crystal  symmetry  case  method  result
LuLaB8 (lutetium lanthanum boride)  Pmc2_1  -  LDA  average DOS within approximately ±0.4 eV of the Fermi level 0.123 states/eV per atom
SnPt3SSe7  Pm  -  PBE+D3(BJ)  average DOS within approximately ±0.4 eV of the Fermi level 0.202 states/eV per atom
CrMnO4 (chromium manganese oxide)  Cmmm  chlorine-for-oxygen substitution (Cl_O) (next to 1 Cr and 2 Mn), substitution level 1/16  r²SCAN  average DOS within approximately ±0.4 eV of the Fermi level 0.206 states/eV per atom; degree of spin polarisation around EF -97.54 %; net magnetic moment of the simulation cell (spin only) 3 μ_B; largest single-site spin moment (m_max) 2.346 μ_B
FeS  -  Au substituting for Fe in a sheet, 25% Au  PBE  average DOS within approximately ±0.4 eV of the Fermi level 0.835 states/eV per atom
MgLa6In  Cm  neutral La interstitial, 24-atom cell  r²SCAN  average DOS within approximately ±0.4 eV of the Fermi level 1.183 states/eV per atom
BeCu3O4 (beryllium copper oxide)  P3m1  nitrogen-for-oxygen substitution (N_O) (site 1 of 4), x_N = 25%  PBE+U  average DOS within approximately ±0.4 eV of the Fermi level 0.554 states/eV per atom
PtPdNi2Si4 (platinum palladium nickel silicide)  Pm  -  PBE  average DOS within approximately ±0.4 eV of the Fermi level 0.299 states/eV per atom
NbWS4 (niobium tungsten sulfide)  -  neutral sulfur vacancy (V_S) (next to 1 Nb and 2 W) in a sheet, 36-atom supercell  PBE  average DOS within approximately ±0.4 eV of the Fermi level 0.364 states/eV per atom